cadmium lead selenide CdPbSe2 (P4/mmm) by GGA-PBEsol (remark: doubtful: it includes the strain energy of another functional's geometry) => energy of mixing from PbSe and CdSe in the Fm-3m structure 51.44 meV/atom